Calculations on SiGe2P4 in P21/m with DFT-r2SCAN yield a mass per unit volume of 3.091 g/cm^3, a mean nearest-neighbour distance of 2.278 Å, a cell parameter a of 9.853 Å, a b-axis length of 3.741 Å, a c of 9.923 Å and an angle between the a and c axes of the conventional cell of 119.2 degrees. With DFT-PBE, we obtain for ordered Hg₀.₅Zn₀.₅Se in P3m1 (P3m1-type order, 12% pairs of dissimilar atoms) a mass per unit volume of 6.494 g/cm^3, a mean nearest-neighbour distance of 2.571 Å, a cell parameter a of 4.227 Å and a c of 28.03 Å.